Simulation summary

| Compound | System | Theory | Remark | Result |
|---|---|---|---|---|
| freestanding ZrO2 membrane with (100) faces and 6 cation layers, derived from the polar oIII polymorph (Pca2_1) | polar axis: c, supercell: 1×2 (51 Å²), surfaces: bare, defects per supercell: 2 Dy_Zr + 1 V_O, dopant position: second cation layer | LDA on r2SCAN+rVV10 geometries | the same calculation in r2SCAN+rVV10 missed its lab check; the doped film is only metastable; the doped film is only metastable with the dopants in the middle; includes a rearrangement of a face with the dopants in the middle | segregation energy from the film's middle (negative if favorable) -0.158 eV per Dy |
| α-cristobalite SiO2(101) surface with 4.9 single silanol groups per nm² | adsorbed product of the step O-Ta(NMe2)4* + H → O-Ta(NMe2)3* + HNMe2 (earlier: Ta(NMe2)5 binds at O-H and loses NMe2 as HNMe2), adsorbed at a surface density of 0.61 × 10¹⁴ per cm² | r2SCAN on r2SCAN+rVV10 geometries | the product may have lower forms | shift of the vacuum level by the adsorbate (relative to the adsorbate-free surface) -0.77 eV |